r2SCANh gives Ga2SnTe (I-42d) a net magnetic moment of 0.00 μB/atom.
DFT (r2SCAN) predicts that CrFe11Si4 (R-3m) has a net magnetic moment of 0.00 μB/atom.
r2SCAN+rVV10 predicts that Ag2GeTe2Se (Cmc21) has a net magnetic moment of 0.00 μB/atom.
DFT (r2SCAN) gives TbFe6Al6 (Immm) (remark: 4f moments left out; the magnetic order is undecided) a net magnetic moment of 0.95 μB/atom.
DFT (r2SCAN) gives Mg3Ru2 (P4132) a net magnetic moment of 0.00 μB/atom.
DFT (r2SCAN) gives Ni2Ga2Si (P-3m1) a net magnetic moment of 0.00 μB/atom.
r2SCAN+D4 gives rhombohedral antimony telluride a net magnetic moment of 0.00 μB/atom.
r2SCAN+rVV10 predicts that K2CuP (Cmcm) has a net magnetic moment of 0.00 μB/atom.